Computed values

## Bi(0001) on a Sr3P2O8(0001) substrate
r2SCAN+rVV10 results
remark: this method failed a lab check: work of separation
ideal work of separation: 0.27 J/m2

## interface between largely disordered PbZr and a-HfO2, interfacial oxygen 2 nm⁻²
DFT (r2SCAN) results
remark: a learned potential made the glass; this method failed its lab check
EWF: 3.681 eV

## amorphous La0.7Ti0.3O1.41N0.16 on GaN
r2SCAN with hybrid band edges results
remark: a learned potential made the glass; this method failed a lab check: barrier for electrons
conduction band discontinuity (insulator minus the semiconductor): 1.522 eV

## K(110) on BaO(001) (rock salt structure)
r2SCAN+rVV10 with HSE06 band edges results
n-type barrier height: 0.34 eV

## Ge(110)/ZrGe2 interface
r2SCAN with HSE06 band edges results
n-type barrier height: 0.59 eV
p-type barrier height: 0.06 eV

## Rh(111) on V-ended VB2(0001) (aluminium diboride structure)
r2SCAN+rVV10 results
remark: this method failed its lab check
ideal work of separation: 6.14 J/m2
adhesion energy W_ad (capped at twice the metal's surface energy): 5.34 J/m2
θ_c: 0 degrees

## P21/c Pd7Se2(100) on R-3m PtCoO2(0001)
r2SCAN+rVV10 results
ideal work of separation: 3.89 J/m2
shortest film–substrate distance: 2.36 Å
contact potential across the interface: -0.10 eV

## MoC(10-10) on a NbAs2(20-1) substrate
r2SCAN+rVV10 results
ideal work of separation: 2.68 J/m2
shortest film–substrate distance: 1.91 Å
contact potential across the interface: 0.55 eV